{"compound": "LiF (100)", "system": "ligand transfer F* + AlCl3 → Cl* + AlFCl2, which hands Cl to a top Li atom (originally bonded to 5 F), 1.18 nm² supercell", "method": "r2SCAN+rVV10", "length of the new Cl-Li bond in the product [Å]": 2.37}